Simulation summary

When tetragonal P42/nmc HfO₂ with Al and P substituting 6.25% and 6.25% of the cations, respectively (stress-free, one quasi-random Hf28Al2P2O64 cell) is calculated with r²SCAN+rVV10 (remark: the tetragonal cell is distorted, and is tetragonal only on average), the crystal volume per cation-sublattice site is 32.77 Å³.

We ran r²SCAN+rVV10 on Lu-doped wurtzite Al₀.₇₅Sc₀.₂₅N with Lu on 4.17% of cation sites (stress-free, one quasi-random Al34Sc12Lu2N48 cell, lowest unconstrained path found for polarization reversal in 48 formula units) and found that its volume per cation at the transition state is 23.18 Å³, its c/a (TS) is 1.542 and its calculated band gap (at the transition state) is 3.16 eV.

We ran r²SCAN+rVV10 on layered hexagonal (held flat) GaN with B on 4.17% of the cation sites (clamped to the wurtzite phase's (0001) plane at +3% biaxial strain, one quasi-random Ga46B2N48 cell) and found that its crystal volume per cation-sublattice site is 22.17 Å³, its c/a ratio is 1.498 and its mean biaxial stress (tension positive) is -0.9 GPa.

We ran r²SCAN+rVV10 on Mg-doped wurtzite ZnO with Mg on 33.3% of cation sites ((0001) film at +3% biaxial strain, one quasi-random Zn32Mg16O48 cell) and found that its crystal volume per cation-sublattice site is 23.86 Å³, its c/a ratio is 1.484, its average internal cell parameter u, in units of c is 0.4032 and its mean biaxial stress (tension positive) is 5.2 GPa.

We ran r²SCAN+rVV10 on Ca-doped AlN in the planar-constrained layered hexagonal phase (18.8% cation substitution, compensating vacancies at 6.25% of N sites) (stress-free, one quasi-random Al39Ca9N45 cell) and found that its crystal volume per cation-sublattice site is 21.68 Å³ and its c/a ratio is 1.296.

We ran r²SCAN+rVV10 on polar orthorhombic (Pca21) HfO2 (clamped to the polar phase's (001) plane at +1% biaxial strain, in its own lowest orientation) and found that its crystal volume per cation-sublattice site is 33.41 Å³ and its mean biaxial stress (tension positive) is 3.1 GPa.

When wurtzite AlN doped with 16.7% B on the cation sites, with the dopants aligned in continuous columns along the c axis (stress-free, Al40B8N48 cell, lowest unconstrained path found for polarization reversal in 48 formula units) is calculated with r²SCAN+rVV10, the volume per cation at the transition state is 19.38 Å³, the c/a (TS) is 1.605 and the calculated band gap (at the transition state) is 4.66 eV.

When polar orthorhombic (Pca21) HfO₂ with Lu on 12.5% of the cation sites and Nb on 12.5% of the cation sites (stress-free, one quasi-random Hf24Lu4Nb4O64 cell, lowest unconstrained path found for polarization reversal in 32 formula units) is calculated with r²SCAN+rVV10, the volume per cation at the transition state is 33.51 Å³ and the calculated band gap (at the transition state) is 3.48 eV.

When Pca2₁ ZrO₂ with 6.25% Gd on cation sites, compensated by vacancies on 1.56% of O sites ((001) film at +1% biaxial strain, one quasi-random Zr30Gd2O63 cell) is calculated with r²SCAN+rVV10, the crystal volume per cation-sublattice site is 34.87 Å³, the mean anion polar displacement (fluorite reference) is 0.254 Å and the mean biaxial stress (tension positive) is 4.1 GPa.

When polar orthorhombic HfO₂ with Si substituting for 6.25% of the cations ((111) film at +1% biaxial strain, one quasi-random Hf30Si2O64 cell, uniform polarization reversal with oxygen crossing the cation planes, through Pbcm) is calculated with r²SCAN+rVV10, the volume per cation at the transition state is 33.07 Å³ and the calculated band gap (at the transition state) is 4.60 eV.

We ran r²SCAN+rVV10 on Pca2₁ ZrO₂ with 3.12% Mg on cation sites, compensated by vacancies on 1.56% of O sites ((001) film at -2% biaxial strain, one quasi-random Zr31MgO63 cell, uniform polarization reversal through the tetragonal structure) and found that its volume per cation at the transition state is 32.94 Å³ and its calculated band gap (at the transition state) is 4.28 eV.

We ran r²SCAN+rVV10 on GaN in the NaCl (B1) structure containing 33.3% dysprosium on the metal sites (stress-free, one quasi-random Ga32Dy16N48 cell) and found that its crystal volume per cation-sublattice site is 23.89 Å³.

We ran r²SCAN+rVV10 on (Al, Ti)-codoped ZrO₂ in the antipolar Pbca structure (12.5% and 6.25% cation substitution, respectively, with compensating vacancies at 3.12% of O sites) (stress-free, one quasi-random Zr26Al4Ti2O62 cell) and found that its crystal volume per cation-sublattice site is 32.62 Å³.

We ran r²SCAN+rVV10 on HfO₂ in the polar orthorhombic Pca2_1 structure with Gd replacing 12.5% and Ge replacing 6.25% of the cations, charge-balanced by vacancies on 3.12% of the O sites (stress-free, one quasi-random Hf26Gd4Ge2O62 cell, uniform polarization reversal with oxygen crossing the cation planes, through Pbcm) (remark: includes an atom's hop to another site; 4f levels left out) and found that its volume per cation at the transition state is 33.21 Å³ and its calculated band gap (at the transition state) is 3.42 eV.

We ran r²SCAN+rVV10 on zinc blende AlN with Mg on 16.7% of the cation sites and Ti on 16.7% of the cation sites (stress-free, one quasi-random Al32Mg8Ti8N48 cell) and found that its crystal volume per cation-sublattice site is 22.09 Å³.

When the tetragonal (P42/nmc) phase of Hf₀.₅Zr₀.₅O₂ doped with Ca on 3.12% of cation sites, with 1.56% of the O sites vacant for charge compensation (clamped to the polar phase's (111) plane at +1% biaxial strain, in its own lowest orientation, one quasi-random Zr16Hf15CaO63 cell) is calculated with r²SCAN+rVV10, the crystal volume per cation-sublattice site is 33.61 Å³ and the mean biaxial stress (tension positive) is 1.0 GPa.

We ran r²SCAN+rVV10 on ZB AlN containing 25% magnesium and 12.5% tantalum (cation basis) (stress-free, one quasi-random Al30Mg12Ta6N48 cell) and found that its crystal volume per cation-sublattice site is 22.85 Å³.

When antipolar orthorhombic (Pbca) Hf0.5Zr0.5O2 with Y on 9.38% of the cation sites and P on 9.38% of the cation sites (stress-free, one quasi-random Hf13Zr13Y3P3O64 cell) is calculated with r²SCAN+rVV10, the crystal volume per cation-sublattice site is 34.40 Å³.

When antipolar orthorhombic (Pbca) HfO2 with Al on 6.25% of the cation sites and compensating vacancies on 1.56% of the O sites (clamped to the polar phase's (111) plane at 0% biaxial strain, in its own lowest orientation, one quasi-random Hf30Al2O63 cell) is calculated with r²SCAN+rVV10, the crystal volume per cation-sublattice site is 32.51 Å³ and the mean biaxial stress (tension positive) is 0.6 GPa.

When Y-doped wurtzite Al₀.₇₅Sc₀.₂₅N with Y on 16.7% of cation sites ((0001) film at +1% biaxial strain, one quasi-random Al28Sc12Y8N48 cell, uniform polarization reversal through the layered hexagonal structure) is calculated with r²SCAN+rVV10, the volume per cation at the transition state is 22.84 Å³, the c/a (TS) is 1.360 and the calculated band gap (at the transition state) is 1.67 eV.

When layered hexagonal (held flat) GaN with Y on 8.33% of the cation sites (clamped to the wurtzite phase's (0001) plane at -1% biaxial strain, one quasi-random Ga44Y4N48 cell) is calculated with r²SCAN+rVV10, the crystal volume per cation-sublattice site is 23.42 Å³, the c/a ratio is 1.652 and the mean biaxial stress (tension positive) is -19.6 GPa.

When polar orthorhombic (Pca21) HfO2 with Ce on 12.5% of the cation sites ((001) film at +2% biaxial strain, one quasi-random Hf28Ce4O64 cell) is calculated with r²SCAN+rVV10, the crystal volume per cation-sublattice site is 35.08 Å³, the mean anion polar displacement (fluorite reference) is 0.249 Å and the mean biaxial stress (tension positive) is 8.0 GPa.

When La-Ta co-doped Pbcn HfO₂ (6.25 cat.% La, 6.25 cat.% Ta) (stress-free, one quasi-random Hf28La2Ta2O64 cell) is calculated with r²SCAN+rVV10, the crystal volume per cation-sublattice site is 36.62 Å³.

We ran r²SCAN+rVV10 on La-doped layered hexagonal Al₀.₆₇Sc₀.₃₃N (2.08% of cation sites, layers held flat) (stress-free, one quasi-random Al31Sc16LaN48 cell) and found that its crystal volume per cation-sublattice site is 22.24 Å³ and its c/a ratio is 1.249.

We ran r²SCAN+rVV10 on magnesium- and hafnium-codoped wurtzite GaN, with 25% and 25% of cation sites occupied, respectively (stress-free, one quasi-random Ga24Mg12Hf12N48 cell, lowest unconstrained path found for polarization reversal in 48 formula units) and found that its volume per cation at the transition state is 25.27 Å³, its c/a (TS) is 1.530 and its calculated band gap (at the transition state) is 2.04 eV.

We ran r²SCAN+rVV10 on tetragonal (P42/nmc) ZrO₂ co-doped with La on 12.5% and Ti on 6.25% of the cation sites, with compensating vacancies on 3.12% of the O sites (stress-free, one quasi-random Zr26La4Ti2O62 cell) (remark: the tetragonal cell is distorted, and is tetragonal only on average) and found that its crystal volume per cation-sublattice site is 34.66 Å³.

We ran r²SCAN+rVV10 on ZrO₂ in the tetragonal P42/nmc phase with 6.25% germanium substitution on the cation sublattice (clamped to the polar phase's (111) plane at -1% biaxial strain, in its own lowest orientation, one quasi-random Zr30Ge2O64 cell) and found that its crystal volume per cation-sublattice site is 33.52 Å³ and its mean biaxial stress (tension positive) is -0.6 GPa.

When polar orthorhombic (Pca21) Hf0.5Zr0.5O2 ((001) film at +3% biaxial strain, one quasi-random Hf16Zr16O64 cell, uniform polarization reversal with the polar and spacer layers swapping roles) is calculated with r²SCAN+rVV10, the volume per cation at the transition state is 35.13 Å³ and the calculated band gap (at the transition state) is 4.62 eV.

We ran r²SCAN+rVV10 on ZrO₂ in the polar orthorhombic Pca2_1 structure with La replacing 6.25% and Ge replacing 3.12% of the cations, charge-balanced by vacancies on 1.56% of the O sites (stress-free, one quasi-random Zr29La2GeO63 cell) and found that its crystal volume per cation-sublattice site is 34.60 Å³ and its mean anion polar displacement (fluorite reference) is 0.233 Å.

When Pca2₁ Hf₀.₅Zr₀.₅O₂ with 12.5% B on cation sites, compensated by vacancies on 3.12% of O sites (stress-free, one quasi-random Hf14Zr14B4O62 cell, uniform polarization reversal through the tetragonal structure) is calculated with r²SCAN+rVV10 (remark: the tetragonal structure is no minimum here, so the path may pass by others), the volume per cation at the transition state is 33.45 Å³ and the calculated band gap (at the transition state) is 4.39 eV.

We ran r²SCAN+rVV10 on Pca2₁ ZrO₂ with 6.25% La on cation sites, compensated by vacancies on 1.56% of O sites ((001) film at +1% biaxial strain, one quasi-random Zr30La2O63 cell) and found that its crystal volume per cation-sublattice site is 35.05 Å³, its mean anion polar displacement (fluorite reference) is 0.263 Å and its mean biaxial stress (tension positive) is 3.9 GPa.

When polar orthorhombic HfO₂ with Zr substituting for 50% of the cations (stress-free, one quasi-random Hf16Zr16O64 cell, uniform polarization reversal through the tetragonal structure) is calculated with r²SCAN+rVV10, the volume per cation at the transition state is 33.55 Å³ and the calculated band gap (at the transition state) is 4.86 eV.